Calculated properties

Crystal; Space group; Functional; Result
Al2 C1 S1; No. 115; r2SCAN; "field gradient Vzz (Al) -5.76 ×10²¹ V/m²; field gradient's asymmetry (Al) 0.59; quadrupole coupling size (Al) 20.4 MHz; highest NQR line (Al) 5.78 MHz; field gradient Vzz (C) -0.67 ×10²¹ V/m²; field gradient's asymmetry (C) 0.00"
S4 Ta1; No. 15; r2SCAN+rVV10; "elastic constant (C11) 90.1 GPa; elastic constant (C12) 11.1 GPa; elastic constant (C13) 35.8 GPa; elastic constant (C22) 26.9 GPa; elastic constant (C23) 8.9 GPa; elastic constant (C33) 36.9 GPa"